According to r2SCAN, a substitutional ruthenium impurity at the zinc site (Ru_Zn) in cubic MgZn3Se4 [P-43m] (an ordered alloy) has a d_NN(Ru–Se) at q = -1 of 2.55 Å and an off-center displacement of Ru (charge state -1) of 0.00 Å.